Simulation summary

[r2SCAN] Ti3V2Sn3 (space group P63/mcm): density ρ = 6.85 g/cm3, cohesive energy E_c = 4.44 eV/atom, N(E_F) = 0.49 per eV per atom
[our DFT code (r2SCAN)] CuAlO₂ with 10^18.5 magnesium dopant atoms per cubic centimetre, synthesized at 800 °C with the anion share set to 1 and the copper share to 1 (remark: in holes, at the solubility limit): log10 doping limit (cm⁻³) = 20.28
[r2SCAN] cubic Rh₂CuGe (space group #225): density ρ = 10.88 g/cm3, energy relative to the most stable decomposition products = -41 meV per atom, cohesive energy E_c = 5.06 eV/atom, N(E_F) = 0.36 per eV per atom
[r2SCAN+rVV10] trigonal K₃Bi₇Se₁₂ (space group #147): formation energy per atom = -0.60 eV/atom
[r2SCAN+rVV10] rhombohedral Ba₃Si₄H₂ (space group #166), (112̄3) slab: surface formation energy = 0.50 J/m2
[HSE06] monoclinic PbTaF₇ (space group #4): theoretical bandgap energy = 5.88 eV
[band alignment in G0W0 (on r2SCAN's bands)] TiSi2O6 (space group C2/c), (110) surface: ionization energy (G0W0) = 9.46 eV
[r2SCAN] Ni2AlSi3 (space group Pn-3m): formation energy per atom = -0.47 eV/atom
[r2SCAN] tetragonal YNi₄Ga₂ (space group #136): density ρ = 7.87 g/cm3, energy relative to the most stable decomposition products = 63 meV per atom, cohesive energy E_c = 4.50 eV/atom, N(E_F) = 0.52 per eV per atom
[PBE] cubic Ni₃VS₄ (space group #215), (110) slab, another cut, no spin: surface formation energy = 0.56 J/m2
[VASP (PBEsol with hybrid band edges)] WS₂ grown in a hydrogen ambient (10^−3.5 bar, 1100 °C, anion share 0.7) with Nb at a doping level of 10^20.55 cm⁻³ and given a post-growth anneal at 425 °C (remark: hydrogen from H2 or its compound with the anion, whichever gives it the lower chemical potential): log10 hole carrier concentration (cm-3) = 20.55, E_A − E_V = 0.186 eV, thermodynamic supersaturation = 0.0761 eV
[r2SCAN] Sc3CoC4 (space group Immm), (112) surface, no spin: E_vac − E_F = 3.31 eV
[r2SCAN+D4] tetragonal YSiTe (space group #129): formation energy per atom = -0.91 eV/atom
[r2SCAN] Ca3NdNi4 (space group P-6m2): density ρ = 4.19 g/cm3, energy relative to the most stable decomposition products = 5 meV per atom, N(E_F) = 0.63 per eV per atom
[r2SCAN] orthorhombic Cs₂ZnO₂ (space group #72): energy relative to the most stable decomposition products = 33 meV per atom
[VASP (PBE)] AlAs (1.15 µm, 1e15 cm⁻³ doping): breakdown voltage = 47.4 V, threshold energy for electron-initiated impact ionization = 2.98 eV, field at which the hole impact ionization coefficient reaches 10⁴ cm⁻¹ = 0.482 MV/cm
[PBEsol] orthorhombic CaScGe₂ (space group #59): net spin moment = 0.00 μB/atom
[r2SCAN] monoclinic TlBiO₂ (space group #13): V/N = 21.4 A^3/atom
[r2SCAN] triclinic Tl₂Sn₃O₇ (space group #2): bulk modulus K = 52 GPa
[r2SCAN (on a learned potential's structures, which DFT didn't relax again where its forces were small, with any size correction from that potential's own relaxations)] Tl2CaO4 (space group Fd-3m), ion: Ca, by: vacancy, directions: 1: activation energy for calcium vacancy hopping = 0.46 eV
[PBE] orthorhombic titanium disulfide (TiS₂) (space group #71), (013) slab: E_vac − E_F = 5.38 eV
[an optimally tuned hybrid (PBE-based)] tetragonal yttrium lithium fluoride (LiYF₄) (space group #88): SR exact-exchange weight from optimal tuning = 44.8 %, spread of the WF selected for tuning = 0.59 Å²
[HSE (25% exact exchange in Si, 33% in Ge) defect energies with mass action] germanium containing 10^20.35 gallium atoms per cm³ as grown in a 10^−2.5 bar hydrogen ambient at 900 °C: log10 hole carrier concentration (cm-3) = 20.35
[B3LYP-D3(BJ)] GeF(OEt)3, 200 °C: surface reaction energy on oxide = -0.21 eV